First-principles data

We ran ωB97M-V//ωB97X-D3(BJ) on dissociative electron capture by gaseous NbF2Cl to give NbFCl⁻ and atomic fluorine (remark: not checked against measurements; a ground state's spin is unsure) and found that its thermodynamic energy threshold E_thr at 0 K is 4.66 eV.

When the gas-phase ion-pair formation e⁻ + Zr(OtBu)4 → Zr(OtBu)3⁺ + OtBu⁻ + e⁻ is calculated with ωB97M-V//ωB97X-D3(BJ) (remark: not checked against measurements), the thermodynamic energy threshold E_thr at 0 K is 8.81 eV.